An O atom (bonded to 1 In, 1 Ga and 2 Zn; 2.74 Å from the defect) at interstitial H (charge -1; as H on metal; nearest metals Ga at 1.6 Å, In at 2.1 Å, Zn at 2.6 Å, Zn at 3.2 Å and Zn at 3.3 Å) in amorphous phase of InGaZnO4 (3 K/ps quench) was studied in r2SCAN (remark: such values missed their lab check; a learned potential made the glass; usually not the lowest form at this charge; includes a lasting rearrangement of the glass), where its ¹⁷O NMR quadrupolar coupling parameter C_Q equals -2.02 MHz and its ηQ equals 0.48.